Computed values

- (10-10)-oriented N3Y2Zr surface [P-3m1, trigonal], 5.8 Å film: r²SCAN+SOC (remark: doubtful: it includes the strain energy of another functional's geometry) surface energy 2.3 J/m²